Calculated properties

Fm-3m TiN(100) on Fdd2 Sr3As4(010)
functional: r2SCAN+rVV10
smallest cross-interface atomic separation: 2.75 Å
potential step due to the interface dipole: 0.100 eV

neodymium oxysulfide (0001) [P-3m1]/molybdenum ditelluride (0001) [P6<sub>3</sub>/mmc] junction
functional: r2SCAN+rVV10 with HSE06 band edges
remark: 4f levels left out
valence band offset of the film with respect to the substrate: -0.379 eV
conduction band offset of the film with respect to the substrate: 2.30 eV

magnesium telluride (10-10) [P6<sub>3</sub>mc]/cadmium selenide (11-20) [P6<sub>3</sub>mc]
functional: r2SCAN+rVV10
work of interfacial separation: 0.447 J/m^2
smallest cross-interface atomic separation: 2.56 Å
potential step due to the interface dipole: 0.134 eV

silver thioarsenite (11-20) [R3c]/carbon(111) [Fd-3m]
functional: r2SCAN+rVV10
smallest cross-interface atomic separation: 1.84 Å

Fm-3m ErSb(100) on Fd-3m Ge(100)
functional: r2SCAN+rVV10
smallest cross-interface atomic separation: 2.77 Å
potential step due to the interface dipole: -0.451 eV

Ga<sub>2</sub>AsP(112) [P-4m2] [zincblende (110)]/silicon carbide (110) [F-43m] junction
functional: r2SCAN+rVV10 with HSE06 band edges
valence band offset of the film with respect to the substrate: 0.993 eV
conduction band offset of the film with respect to the substrate: 0.529 eV

CuOs on amorphous Al2O3
functional: r²SCAN
remark: a learned potential made the glass
vacuum WF of the gate electrode with the dielectric removed: 4.21 eV
rigid work of separation: 1.30 J/m^2

R-3m NaYS2(0001) on P-3m1 La2O3(0001)
functional: r2SCAN+rVV10 with HSE06 band edges
valence band offset of the film with respect to the substrate: 1.20 eV
conduction band offset of the film with respect to the substrate: -0.897 eV

Pa-3 PdAs2(100) on Pca21 PtGeSe(100), fit 2
functional: r2SCAN+rVV10
smallest cross-interface atomic separation: 2.50 Å
potential step due to the interface dipole: 0.0109 eV

SmRh(100) [Pm-3m] deposited on potassium bromide (100) [Fm-3m]
functional: r2SCAN+rVV10 with HSE06 band edges
remark: this method failed a lab check: a barrier's change between two metals on one substrate; 4f levels left out
barrier height Φ<sub>Bn</sub>: 1.37 eV
barrier height Φ<sub>Bp</sub>: 4.14 eV

Hf<sub>5</sub>N<sub>4</sub> (I4/m)
functional: r²SCAN
bulk modulus B<sub>0</sub>: 241 GPa

FeCo<sub>6</sub>Ga<sub>3</sub> (P2<sub>1</sub>/m)
functional: r²SCAN
highest magnetic moment on any atom: 3.04 μB
net magnetization: 1.132 T
unsigned degree of spin polarisation at E<sub>F</sub>: 25 %
energy gain of the FM state over the most stable alternative spin configuration: 19 meV per magnetic atom

Pnma Ni2Si(001) on F-43m YNiSb(110)
functional: r2SCAN+rVV10 with HSE06 band edges
remark: this method failed a lab check: a barrier's change between two metals on one substrate
barrier height Φ<sub>Bn</sub>: 0.210 eV
barrier height Φ<sub>Bp</sub>: 0.190 eV

P63/mmc Ru(0001) on I4/mmm Ba4As2O(110)
functional: r2SCAN+rVV10 with HSE06 band edges
remark: this method failed a lab check: a barrier's change between two metals on one substrate
barrier height Φ<sub>Bn</sub>: 0.790 eV
barrier height Φ<sub>Bp</sub>: 0.342 eV

Pnnm InS(010) on P63mc CdS(10-10)
functional: r2SCAN+rVV10
work of interfacial separation: 0.640 J/m^2
smallest cross-interface atomic separation: 2.54 Å
potential step due to the interface dipole: 0.529 eV

nickel germanide (001) [Pnma]/copper indium telluride (110) [I-42d]
functional: r2SCAN+rVV10
remark: this method failed a lab check: work of separation
work of interfacial separation: 1.08 J/m^2